According to r²SCAN+rVV10, the (10-11) surface of CsKSb (space group R-3m) has a surface formation energy of 0.25 J m⁻².
According to DFT (r2SCAN), bcc gold has an E_f of 0.02 eV per atom.
At the DFT (r2SCAN) level, TiTa4Al3 (space group I4/mcm) shows a site magnetic moment (max.) of 0.36 μB, a magnetization of 0.00 T, a magnitude of the spin polarisation of the Fermi-level density of states of 0.00 % and a FM stabilisation energy against the most favourable competing order of -16.4 meV per magnetic atom.
At the DFT (r2SCAN) level, NaGaSi3As2 (0001) (space group #160) shows a surface formation energy of 0.42 J m⁻².